First-principles data

monoclinic HoBiBr$_6$ [C2, #5] by r²SCAN+rVV10 => formation enthalpy -1.5 eV per atom
monoclinic Cu$_6$Zn$_2$Ga [C2/m, #12] by DFT (r2SCAN) => Cu 3d contribution to N(E$_F$) in states per eV per Cu atom 0.087, Zn 3d contribution to N(E$_F$) in states per eV per Zn atom 0.009, Ga 4s contribution to N(E$_F$) in states per eV per Ga atom 0.076, Ga 4p contribution to N(E$_F$) in states per eV per Ga atom 0.47
monoclinic BiCdO$_2$Cl [P2$_1$/m, #11] by r²SCAN+rVV10 => modulus of rigidity 20.8 GPa, Young's modulus (Y) 55.8 GPa, negative ratio of transverse to axial strain 0.34, volumetric mass density 6.97 g/cc, hydrostatic bulk modulus 51.9 GPa, elastic anisotropy (universal index) 3.8
tetragonal Ni$_2$FeGe [P4/mmm, #123] by DFT (r2SCAN) => highest spin moment in any atom-centred sphere 2.84 μB
trigonal SrSnWO$_6$ [P$\bar{3}$1c, #163] by r²SCAN shifted to the HSE06 gap => refractive index in the long-wavelength limit 1.98, clamped-ion dielectric permittivity ε(∞) 3.93, refractive index n (λ = 589 nm) 2.04, birefringence in the long-wavelength limit 0.107, birefringence at 589 nm 0.119, constringence 24
VCuSn2 [P4/nmm] by DFT (r2SCAN) => electric field gradient V$_{zz}$ at V 1.52 ×10²¹ V/m², asymmetry parameter of the electric field gradient at V 0.29, V NQCC (absolute value) 1.91 MHz, highest pure quadrupole resonance frequency of vanadium 0.406 MHz, electric field gradient V$_{zz}$ at Cu -0.28 ×10²¹ V/m², asymmetry parameter of the electric field gradient at Cu 0.02
cubic CsPbBO$_3$ [P2$_1$3, #198] by DFT (r2SCAN) => nearest-neighbour B–O distance 1.38 Å, nearest-neighbour Pb–O distance 2.24 Å, nearest-neighbour Cs–O distance 3.01 Å
monoclinic Ba$_3$AsS [P2$_1$/m, #11] by r²SCAN+rVV10 => ⟨V$_{Bader}$⟩(Ba) 36.6 Å^3, ⟨V$_{Bader}$⟩(As) 47.1 Å^3, ⟨V$_{Bader}$⟩(S) 38.1 Å^3
RbRhPuS3 [P21/m] by r²SCAN+rVV10 => D(E$_F$) 0.58 per eV per atom
monoclinic Cs$_4$UO$_2$(CO$_3$)$_3$ [C2/c, #15] by r²SCAN shifted to the HSE06 gap => refractive index in the long-wavelength limit 1.64, clamped-ion dielectric permittivity ε(∞) 2.70, refractive index n (λ = 589 nm) 1.67, birefringence in the long-wavelength limit 0.072, birefringence at 589 nm 0.084, constringence 40
Ga3Sn [Fm-3m] by DFT (r2SCAN) => reflectance at 450 nm 93 %, reflectance at 550 nm 92 %, reflectance at 633 nm 92 %, reflectance at 650 nm 91 %
tetragonal Zr$_2$Ru$_5$SnSi$_2$ [P4/mbm, #127] by DFT (r2SCAN) => interband imaginary permittivity ε″ at 0.5 eV 23, interband imaginary permittivity ε″ at 0.75 eV 13, interband imaginary permittivity ε″ at 1 eV 11, interband imaginary permittivity ε″ at 1.25 eV 14, interband imaginary permittivity ε″ at 1.5 eV 20, interband imaginary permittivity ε″ at 2 eV 22